DFT results

## pristine (100) surface of TiN, (1,3-cyclohexadiene)(p-cymene)ruthenium adsorbed on a full inhibitor layer of bis(dimethylamino)dimethylsilane (bound by SiMe2(NMe2)2 → SiC4H12N* + C2H6N*; 1.1 per nm²), less one molecule per cell,, 1.78 nm² supercell, gas pressure 10 Pa
transition-state theory on optB88-vdW//r²SCAN+rVV10 results
remark: not checked against measurements; with estimated vibrations
log10 of the fractional coverage of physisorbed or chemisorbed intact molecules in equilibrium with the gas at 250 °C, not counting reactions: -1.6

## chlorinated monoclinic HfO₂(1̄11) surface with 2.3 terminal and 6.9 bridging Cl atoms per nm², RuO4 adsorbed, 1.31 nm² supercell, gas pressure 10 Pa
transition-state theory on HSE06-D3(BJ)//r²SCAN+rVV10 results
remark: not checked against measurements; includes the strain of a crowded layer
log10 of the fractional coverage of physisorbed or chemisorbed intact molecules in equilibrium with the gas at 250 °C, not counting reactions: -7.4

## methylated amorphous SiO₂ with 2.8 × 10¹⁴ Si-CH₃/cm² and 1.4 × 10¹⁴ OH/cm² (SiOCH model), H2 adsorbed on a full inhibitor layer of (dimethylamino)dimethyl(octyl)silane (bound by SiMe2(nOct)(NMe2) + H* → SiC10H23* + C2H7N; 0.7 per nm²), 1.45 nm² supercell, gas pressure 10 Pa
transition-state theory on HSE06-D3(BJ)//r²SCAN+rVV10 results
remark: r2SCAN+rVV10 missed its lab check on layers' densities and losses; one patch of a glass that a learned potential made; the slab may have a lower form
log10 of the fractional coverage of physisorbed or chemisorbed intact molecules in equilibrium with the gas at 250 °C, not counting reactions: -7.6

## a-Si₃N₄ with 4.3 F/nm² and 4.3 NH/nm², tetrakis(tert-butoxo)hafnium adsorbed, 1.16 nm² supercell, gas pressure 10 Pa
transition-state theory on optB88-vdW//r²SCAN+rVV10 results
remark: not checked against measurements; crowded by its periodic images; one patch of a glass that a learned potential made; the slab has a lower form
log10 of the fractional coverage of physisorbed or chemisorbed intact molecules in equilibrium with the gas at 250 °C, not counting reactions: -2.1

## bare Ru(0001) surface, tetrakis(dimethylamido)hafnium adsorbed on a full inhibitor layer of 1-octanethiol (bound by OctSH → C8H17S* + ½ H2; 5.7 per nm²), less one molecule per cell,, 1.57 nm² supercell, gas pressure 10 Pa
transition-state theory on rev-vdW-DF2//r²SCAN+rVV10 results
remark: not checked against measurements; the reference layer relaxed to a lower form; with estimated vibrations
log10 of the fractional coverage of physisorbed or chemisorbed intact molecules in equilibrium with the gas at 250 °C, not counting reactions: -10.8

## bare W(110) surface, MoO2Cl2 adsorbed on a full inhibitor layer of ethanol (bound by EtOH → C2H5O* + ½ H2; 6.7 per nm²), less one molecule per cell,, 1.48 nm² supercell, gas pressure 10 Pa
transition-state theory on rev-vdW-DF2//r²SCAN+rVV10 results
remark: not checked against measurements; it binds more strongly between the inhibitors; the adsorbed precursor is ionized, so this holds only at about one per cell; the reference layer relaxed to a lower form; with estimated vibrations
log10 of the fractional coverage of physisorbed or chemisorbed intact molecules in equilibrium with the gas at 400 °C, not counting reactions: -8.0

## bare Cu(111) surface, tricarbonyl(trimethylenemethane)ruthenium adsorbed, 0.88 nm² supercell, gas pressure 10 Pa
transition-state theory on optB88-vdW//r²SCAN+rVV10 results
remark: not checked against measurements; a lower, reacted state exists
log10 of the fractional coverage of physisorbed or chemisorbed intact molecules in equilibrium with the gas at 250 °C, not counting reactions: -13.0

## wurtzite CoO(0001) with 5.7 bridging OH per nm² (a model of native cobalt oxide), trimethoxy(propyl)silane adsorbed, 1.40 nm² supercell, gas pressure 10 Pa
transition-state theory on rev-vdW-DF2//r²SCAN+rVV10 results
remark: not checked against measurements; includes a rearrangement of the surface; this method nearly closes the oxide's gap
log10 of the fractional coverage of physisorbed or chemisorbed intact molecules in equilibrium with the gas at 250 °C, not counting reactions: -7.8